| Compound | Symmetry | Theory | Mean distance from the Tl site to its 6 nearest neighbours [Å] |
|---|---|---|---|
| TlSiTe3 | C2/m, monoclinic | r²SCAN+D3(BJ) | 3.098 |